First-principles data

HSE06 run on Hf-Fe-Ni compound Hf6FeNi (I4/mmm), (100) surface, 8.9-Å-thick slab finished: density of electronic states g(E) within roughly 0.2 eV on either side of the Fermi level = 0.736 states/eV per atom
optB86b-vdW run on Mg2B (magnesium boride) (C2/m), (100) surface, 10.8-Å-thick slab finished: workfunction = 3.6 eV
PBEsol run on InSnI3 (indium tin iodide) (Cmcm), sulfur-for-iodine substitution (S_I) (site 2 of 2), 1 out of 18 finished: substitution energy = 1.0 eV
r2SCAN run on Cu4Hg2SiGeS4Se4 (P1) finished: ΔE_f = -0.4 eV atom⁻¹
HSE06 run on Rh-Pd-Ni compound RhPd4Ni4, film with its surfaces parallel to the (100) planes, thickness: approx. 8 Å, indexing: ordered cell, substitution: Au for outermost Ni finished: density of electronic states g(E) within roughly 0.2 eV on either side of the Fermi level = 0.286 states/eV per atom, spin polarization near the Fermi level = -35.62 %, largest atomic spin magnetic moment = 1.298 Bohr magnetons
r2SCAN run on Ag2ZnSnS4 (I-42m), Mg substituting for Sn, 1 in 4 finished: substitution energy = -0.6 eV
N12-SX run on CuBaSbTe3 (P2_1/m) finished: calculated band gap E_g = 1.1 eV
r2SCAN run on RhAl4Ge (rhodium aluminum germanide) (I4_1/amd), (110) surface, 8.4-Å-thick slab finished: density of electronic states g(E) within roughly 0.2 eV on either side of the Fermi level = 0.284 states/eV per atom
rev-vdW-DF2 run on Sr4SeSI4 (C2/m) (remark: doubtful) finished: m_e* = 0.59 m_0
HSE06 run on Co-In compound Co8In (I4/mmm) finished: density of electronic states g(E) within roughly 0.2 eV on either side of the Fermi level = 0.451 states/eV per atom, spin polarization near the Fermi level = -50.68 %, largest atomic spin magnetic moment = 1.899 Bohr magnetons
SOGGA run on NbSn2S6 (niobium tin sulfide) (C2/m) (remark: doubtful: it includes the strain energy of another functional's geometry) finished: ΔE_f = -0.6 eV atom⁻¹
rev-vdW-DF2 run on InBiO2 (indium bismuth oxide), film with its surfaces parallel to the (10-10) planes, thickness: approx. 9 Å, indexing: ordered cell, substitution: Sb for outermost Bi (remark: doubtful) finished: density of electronic states g(E) within roughly 0.2 eV on either side of the Fermi level = 0.221 states/eV per atom
r²SCAN+rVV10 run on W3Se2Te4 (P3m1), nitrogen-for-selenium substitution (N_Se) (site 2 of 2), 1 out of 8 finished: substitution energy = 1.5 eV
SevenNet-0 (machine-learned potential) run on Cd4OF6 (P42/nmc), H substituting for F (site 1 of 2), 1 in 24 finished: substitution energy = 4.2 eV
PET-OMAD-S (machine-learned potential) run on Nb-W-Al compound Nb3W3Al2 (R32) finished: isotropic shear modulus μ (Hill approximation) = 86.09 GPa, modulus of elasticity (Hill average) = 224.6 GPa, elastic stiffness constant C11 = 301.6 GPa, elastic stiffness constant C12 = 130.7 GPa, elastic stiffness constant C13 = 143.6 GPa, elastic stiffness constant C33 = 284.4 GPa
r2SCAN run on Y-Pd-In compound Y5PdIn4 (P4/mmm) finished: cell volume per atom = 26 Å³/atom
r²SCAN+SOC run on NbMoO4 (niobium molybdenum oxide) (I-4m2), neutral molybdenum vacancy (V_Mo), 30-atom supercell finished: density of electronic states g(E) within roughly 0.4 eV on either side of the Fermi level = 0.428 states/eV per atom
r2SCAN run on Au5Cu (Amm2), (010) surface, 8.5 Å film finished: surface energy σ = 1.1 J/m²
PBEsol run on Ga2In6TeSe7, neutral antisite tellurium on the gallium sublattice (Te_Ga) (next to 1 In, 1 Se and 2 Te) in a sheet, vs. pure elements, 32 atoms/cell finished: ΔE_f = 2.0 eV
LDA run on Mo-Ag compound Mo5Ag (P2/m), (100) surface, 10.7-Å-thick slab (remark: doubtful: it includes the strain energy of another functional's geometry) finished: surface energy σ = 3.2 J/m²
PBEsol run on Ba-Pd-Zn-Al compound BaPdZnAl (R3m), (11-20) surface, 6.5-Å-thick slab finished: workfunction = 2.5 eV
rSCAN run on PbSnTe2 (lead tin telluride) (Amm2), 2D form, 2 layers thick (remark: doubtful) finished: ionization potential (IP) = 3.9 eV
optPBE-vdW run on Pd-Au-Bi compound Pd2AuBi4 (R-3m), neutral antisite palladium on the gold sublattice (Pd_Au), vs. pure elements, 28 atoms/cell (remark: doubtful: it includes the strain energy of another functional's geometry) finished: ΔE_f = -0.4 eV
HSE06 run on TiRu3RhAl3 (P4mm), (110) surface, 8.5 Å film finished: calculated band gap E_g = 0.0 eV